RbNaLiH3 (Imm2) | WC (remark: doubtful: it includes the strain energy of another functional's geometry) | energy of mixing ΔE_mix (reference states: RbNa2H3 and RbLi2H3, both in space group Immm) 16.87 meV atom⁻¹
Li3NaRb2H6 (C2) | GGA-PBEsol (remark: doubtful: the cell and its end members may not have kept one structure) | energy of mixing ΔE_mix (reference states: RbNa2H3 and RbLi2H3, both in space group Immm) 12.25 meV atom⁻¹